{"compound": "TiZr₄Pb₅O₁₅", "space_group": "Cm", "system": "hole carriers", "method": "r2SCAN with spin–orbit coupling", "(S²σ/τ)_max at T = 300 K [×10¹⁰ W/(m K² s)]": 7.9, "(S²σ/τ)_max at T = 600 K [×10¹⁰ W/(m K² s)]": 20, "(S²σ/τ)_max at T = 900 K [×10¹⁰ W/(m K² s)]": 32}
{"compound": "SrP8N14", "space_group": "Cmcm", "system": "holes", "method": "HSE06 with spin–orbit coupling", "(S²σ/τ)_max at T = 300 K [×10¹⁰ W/(m K² s)]": 5.1, "(S²σ/τ)_max at T = 600 K [×10¹⁰ W/(m K² s)]": 7.7, "(S²σ/τ)_max at T = 900 K [×10¹⁰ W/(m K² s)]": 8.7}
{"compound": "Cd₄SiS₆", "space_group": "Cc", "system": "hole carriers", "method": "HSE06 with spin–orbit coupling", "peak thermoelectric power factor per relaxation time at 300 K for a thermopower magnitude of 100 μV/K or more [×10¹⁰ W/(m K² s)]": 12}
{"compound": "Pb3Ti2O7", "space_group": "I4/mmm", "system": "electrons", "method": "HSE06 with spin–orbit coupling", "peak thermoelectric power factor per relaxation time at 600 K for a thermopower magnitude of 100 μV/K or more [×10¹⁰ W/(m K² s)]": 28}